Calculated properties

## one Mn atom on free-standing graphene with a single C vacancy under 4% biaxial tensile strain, relaxed adsorption geometry
r2SCAN+rVV10 results
net atomic charge of Mn from Bader analysis: 1.09 e
m_Hirshfeld(Mn): 2.84 μ_B
net spin moment: 3 μ_B
shortest Mn-C distance: 1.84 Å